Simulation summary

According to MACE-MPA-0 (machine-learned potential), tetragonal Ba<sub>2</sub>TiZrO<sub>6</sub> [P4/mmm] has an E<sub>form</sub> of -3.28 eV atom⁻¹.